First-principles data

We ran r2SCAN ΔSCF on r2SCAN+rVV10 geometries on an N atom (bonded to 2 H and N, and to Cu of the surface) of intact adsorbed MeNHNH2 on bare Cu(111) surface (surface coverage 1.14 nm⁻²) (remark: its lab check passed, but had no case like this) and found that its core-level N 1s binding energy (from the Fermi level, calibrated to one measured line) is 400.89 eV.

We ran HSE06 on r2SCAN geometries on an O atom (bonded to 2 In, 1 Ga and 1 Zn; 2.82 Å from the defect) at an O vacancy holding one H (charge -1; as H on metal; the missing O was bonded to 1 In, 1 Ga and 2 Zn; nearest metals In at 1.4 Å, In at 2.1 Å, In at 2.1 Å, Zn at 3.0 Å and Ga at 3.4 Å) in amorphous In-Ga-Zn oxide (In:Ga:Zn = 4:2:3) (remark: such values missed their lab check; a learned potential made the glass; metals trap two of the electrons, and in HSE06 such forms are almost never as stable as charge +1) and found that its quadrupole coupling C_Q of ¹⁷O is -2.34 MHz.

We ran transition-state theory on r2SCAN+rVV10 on the reaction SiH2Cl2(g) → SiH2Cl* + Cl* (dissociative adsorption) at the two atoms of one dimer (bare Si and bare Si) on H-passivated Si(001)-2×1, except at the reaction site, with a single subsurface Sb atom just below that site (slab model with a 2.36 nm² lateral cell) (remark: this method missed its lab check on barriers) and found that its log10 of the rate of crossing the barrier in s⁻¹ (from the gas at 1 Torr, per free site, 400 °C) is 1.0, its log10 of the rate of crossing the barrier in s⁻¹ (from the gas at 1 Torr, per free site, 600 °C) is 1.2, its log10 of the rate of crossing the barrier in s⁻¹ (from the gas at 1 Torr, per free site, 800 °C) is 1.3, its log10 of the rate of crossing the barrier in s⁻¹ (from the gas at 1 Torr, per free site, 1000 °C) is 1.4, its log10 of the rate constant of crossing the barrier in s⁻¹ (from the adsorbed state, 400 °C) is 9.5 and its log10 of the rate constant of crossing the barrier in s⁻¹ (from the adsorbed state, 600 °C) is 10.0.

When HfCl4 adsorbed on a full inhibitor layer of 1,2-ethanedithiol (bound by ethanedithiol → C2H4* + 2 S* + H2; 2.0 per nm²), less one molecule per cell, on pristine W(110) (at a gas pressure of 10 Pa, in a 1.48 nm² simulation cell) is calculated with transition-state theory on r2SCAN+rVV10 (remark: not checked against measurements; with estimated vibrations), the log10 of the equilibrium fractional coverage by the intact molecule, ignoring reactions (250 °C) is 0.0.

When the reaction PhSH → SPh* + H* (by S-H scission, opening one of the surface's Si-O bonds; PhSH = benzenethiol) on OH-terminated amorphous SiO₂ (4.1 OH nm⁻²) (1.45 nm² of surface per supercell) is calculated with rev-vdW-DF2//r2SCAN+rVV10 (remark: not checked against measurements; one patch of a glass that a learned potential made; the slab has a lower form), the reaction energy (from the separated reactants to the adsorbed products) is 0.23 eV.

We ran RPBE on rescaled rev-vdW-DF2 geometries on substitutional As at a lattice site 3.9 Å below the stepped Ru(101̄5) surface (remark: the same calculation in rev-vdW-DF2 missed its lab check on pure metals) and found that its substitution energy (As taken from gaseous AsH3 minus 3/2 H2, Ru returned to solid Ru) is 0.45 eV.

We ran RPBE//rev-vdW-DF2 on the elementary step *SiH₄ → *SiH₃ + *H over Sc/Si-terminated ScSi(010) (lattice parameters ordered c < a < b) (remark: not checked against measurements) and found that its reaction energy (each species adsorbed separately) is -0.31 eV.

When an interstitial boron atom in anatase (TiO₂) (at the global minimum of its migration energy profile) is calculated with DFT (PBEsol) (remark: not checked against measurements), the relaxation volume (charge +3, Fermi level at the valence band top) is 9.3 Å³ and the relaxation volume (charge +3, Fermi level at the conduction band bottom) is 5.7 Å³.

We ran HSE06 ΔSCF on r2SCAN geometries on a Ga atom (neighbours O at 1.84, 1.85 and 1.87 Å; H at 1.55 Å; nearest metal Zn at 2.94 Å; 1.55 Å from the defect) at interstitial H (charge -1; as H on metal; nearest metals Ga at 1.5 Å, Zn at 1.7 Å, Ga at 2.9 Å, Ga at 3.3 Å and Ga at 3.4 Å) in a-InGaZnO (In:Ga:Zn = 1:4:1) (remark: not checked against measurements; a learned potential made the glass; usually not the lowest form at this charge; without the cell's charged background, about 0.2 eV higher per unit of positive charge) and found that its core-level Ga 2p binding-energy shift (relative to its element's mean in the defect-free film) is -0.22 eV.

We ran r2SCAN+rVV10 on Bi_6 on one layer of hexagonal BN (h-BN) (without surface reaction) (remark: this method missed its lab check; the flat form may be barely stable, or a saddle) and found that its energy of the heaped or upright form less the flat-lying form is -2.06 eV.

When an O vacancy near the interface of HfO2/SiO2 on Si(001) (0.7 Å into the amorphous SiO2 from interface 1, the upper (001) face of Si against SiO2, total charge 0, reaction: Si-Si + HF → Si-F + H-Si) is calculated with r2SCAN meta-GGA (remark: one path at one site in one model; an end point may not be fully relaxed; not checked against measurements), the reverse barrier is 2.80 eV.

We ran ωB97M-V//ωB97X-D3(BJ) on gaseous GaCl(NMe3) (name: chloro(trimethylamine)gallium) and found that its ground-state spin multiplicity is 1.

When the etch step (*Ge)(*Si)(*SiF)SiF + HF(g) → (*Ge)(*SiF)SiF2 + *SiH (HF breaking the Si-Si back bond; Ge in place of one of the site's Si neighbours) on F-terminated Si(100)-(2×1) (one F per dimer atom) (simulation box with 1.18 nm² in-plane area) is calculated with HSE06-D3(BJ)//r2SCAN+rVV10 (remark: not checked against measurements), the adsorption energy before reaction (negative if bound) is -0.32 eV and the reaction energy (from the separated reactants to the product) is -0.59 eV.

When Li and Si co-doped wurtzite GaN (12.5% and 25% of cation sites, respectively) (no applied stress, one SQS realization with cell contents Ga₃₀Si₁₂Li₆N₄₈) is calculated with r2SCAN meta-GGA (remark: not checked against measurements), the lattice constant a is 3.122 Å and the lattice constant c is 5.079 Å.

When a rhenium-on-hafnium substitution in monoclinic HfO₂ (total magnetization (μB): 1 for q = +2, 2 for q = +1) is calculated with DD-r2SCAN + one-dimensional multiphonon theory with HSE06 coupling (remark: the host also self-traps holes; from an extrapolated curve; such values missed their lab check badly, and real capture can be far faster), the direct multiphonon capture cross-section at 300 K (hole capture at charge +1) is 7.3e-22 cm².

We ran RPBE on TiN (Fm3̄m) ((110)[11̄0] shear with a fixed superimposed hydrostatic pressure of 8 GPa, other stresses relaxed to their hydrostatic values, stress and strain in excess of the hydrostatic preload) and found that its true shear stress (at 1.4% shear strain) is 3.48 GPa, its true shear stress (at 3.5% shear strain) is 8.46 GPa, its true shear stress (at 7% shear strain) is 16.2 GPa and its true shear stress (at 10.5% shear strain) is 23.1 GPa.